DFT results

formula	space group	functional	theoretical band-gap energy [eV]
hexagonal Cd2MgS3	#186	r2SCANh	2.74